[PBE0-D3(BJ)//ωB97X-D3(BJ)] gas-phase dissociation Ta(NtBu)F → Ta(NtBu) + F (remark: not checked against measurements): bond dissociation energy at 0 K = 6.12 eV
[r2SCAN-D4//ωB97X-D3(BJ)] gas-phase dissociation MoF5(NHMe) → MoF5 + NHMe (remark: not checked against measurements): bond dissociation energy at 0 K = 2.40 eV
[ωB97M-V//ωB97X-D3(BJ)] splitting of a free GeCl3(O2CH) molecule into neutral GeCl2(O2CH) and Cl fragments (remark: not checked against measurements): bond dissociation energy at 0 K = 3.77 eV
[CCSD(T)//ωB97X-D3(BJ)] gas-phase dissociation Te(vinyl) → Te + C2H3 (remark: not checked against measurements): bond dissociation energy at 0 K = 2.59 eV